| compound | space group | method | result |
|---|---|---|---|
| tetragonal Ga3PdBa | I4mm | DFT-r2SCAN | gallium 4p occupation number per atom 2.2; occupied Ga 4p band center relative to the Fermi level -2.75 eV |
| orthorhombic Ag2Ir2La5 | Cmce | DFT-r2SCAN | shortest La–Ir distance 2.94 Å; shortest La–Ag distance 3.24 Å |
| monoclinic ZnBa2F6 | P21/c | DFT-r2SCAN | r2SCAN gap without SOC 6.16 eV |
| trigonal Ru3Ba6O14 | P3 | DFT-HSE06 | calculated min. direct gap 0.43 eV |
| tetragonal PbTe3 | I4/mmm | DFT-HSE06 | calculated E_g 0.00 eV |
| monoclinic Cr2LaBaO8 | C2 | r²SCAN+U | spontaneous magnetization 0.053 T; degree of spin polarisation at the Fermi energy 100 % |
| FeGaF6 | R-3 | r²SCAN+U | basal-plane hole effective mass 2.9 m0; m_h* along c 2.0 m0 |
| monoclinic SnInSb | Cm | r²SCAN+rVV10 | ratio of absorption cross-section to particle volume for a small sphere suspended in water at wavelengths of 400 to 700 nm 7.8 μm²/μm³; ratio of absorption cross-section to particle volume for a small sphere suspended in water at wavelengths of 700 to 1350 nm 2.2 μm²/μm³ |
| trigonal Ga2Pt2TiCa | P-3m1 | DFT-r2SCAN | Ti quadrupolar coupling magnitude 9.93 MHz; highest zero-field quadrupole resonance frequency of the Ti nuclei 2.13 MHz; EFG V_zz (Ga) 13.0 ×10²¹ V/m²; EFG asymmetry parameter η at the Ga site 0.00; Ga quadrupolar coupling magnitude 53.8 MHz; highest zero-field quadrupole resonance frequency of the Ga nuclei 26.9 MHz |
| tetragonal Cu2Mg6Sr | P4/mmm | DFT-r2SCAN | copper 3d occupation number per atom 9.9; occupied Cu 3d band center relative to the Fermi level -2.89 eV |
| monoclinic MnNi2Te3 | C2/m | DFT-r2SCAN | net spin moment 0.44 Bohr magnetons per atom |
| TlLaTeS | R-3m | r²SCAN+rVV10 | EFG V_zz (Te) -3.11 ×10²¹ V/m²; EFG asymmetry parameter η at the Te site 0.00; EFG V_zz (S) -0.39 ×10²¹ V/m²; EFG asymmetry parameter η at the S site 0.00; S quadrupolar coupling magnitude 0.649 MHz; highest zero-field quadrupole resonance frequency of the S nuclei 0.325 MHz |